* gallium aluminum arsenide (Ga7AlAs8) [F-43m, #216], point defect In_Ga, ordered alloy, 24g Wyckoff site, 4-fold As coordination, average bond length 2.46 Å: r²SCAN with HSE06 band edges single stable charge state of the dopant 0.00 e
* Al2SbAs [P-4m2, #115], point defect N_Sb, ordered alloy: DD-RSH-CAM single stable charge state of the dopant 0.00 e
* rhombohedral antimony(III) telluride [R-3m, #166], point defect Ar_i: r²SCAN+rVV10 with HSE06 band edges (remark: a lower state may be missing; this method missed its lab check) single stable charge state of the dopant 0.00 e
* zinc-blende cadmium telluride [F-43m, #216], point defect Ar_i: r²SCAN+rVV10 with HSE06 band edges (remark: a lower state may be missing) single stable charge state of the dopant 0.00 e